Simulation summary

crystal & case & theory & remark & number of contacts per unit area between film Hf and electrode N atoms [per nm²] & minimum d(Hf–N) across the interface (film Hf, electrode N) [Å] & interatomic distance averaged over Hf(film)···N(electrode) contacts [Å] & number of contacts per unit area between film Hf and electrode Zr atoms [per nm²] & minimum d(Hf–Zr) across the interface (film Hf, electrode Zr) [Å] & interatomic distance averaged over Hf(film)···Zr(electrode) contacts [Å] \\
\hline
orthorhombic (Pca2_1) Hf$_{0.5}$Zr$_{0.5}$O$_{2}$(001) ferroelectric capacitor with N-terminated ZrN(111) electrodes at zero bias & 8 cation planes thick, ordered alloy, rock-salt ZrN strained to fit the film, abrupt single-domain model, polarization counted from cubic fluorite, at the interface that the polarization points toward & r2SCAN+rVV10 & not checked against measurements; the electrode is strained by up to 6.7%; an electrode reconstructed; the film reconstructed here & 3.8 & 2.08 & 2.11 & 15.1 & 3.00 & 3.67 \\